{"formula": "Au1 In2 Ni2", "sg": "P4/mbm", "case": "(100) surface plane, 3.4 Å film", "xc": "HSE06", "remark": "doubtful: it includes the strain energy of another functional's geometry", "surface energy per unit area [J m-2]": 1.3}